At the r²SCAN level, the (01-12) surface of K2Pd3As (R-3m) shows a specific surface energy of 0.62 J/m².